compound; case; functional; remark; distance from the emptied site to the nearest Zr (after relaxation) [Å]; distance from the emptied site to the nearest O (after relaxation) [Å]
a shorted capacitor of polar (Pca21) ZrO2 (111) between Ru(0001) electrodes; 6 cation planes thick, hcp Ru strained to fit the film, abrupt single-domain model, polarization counted from cubic fluorite, polarized from bottom to top, with one O vacancy just above cation plane 5 from the bottom (by its place in the cubic fluorite), on a site that is fourfold in the bulk, one per 46 Å², neutral cell; r2SCAN+rVV10; not checked against measurements; 2.29; 2.24